First-principles data

crystal & symmetry & case & functional & relative energy E$_{rel}$ (reference: P1 ordering) [meV per atom] \\
\hline
Cd$_{2}$SnSe$_{3}$S & Cc & - & PBEsol & 70.14 \\
ordered CdSn$_{0.5}$Ge$_{0.5}$P$_{1.5}$As$_{0.5}$ & Cm & - & MACE-MPA-0 (machine-learned potential) & 18.96 \\
ordered BaSi$_{0.5}$Ge$_{0.5}$Te$_{3}$ & P$\bar{1}$ & P-1 order with 100% unlike pairs & PBEsol & -1.090 \\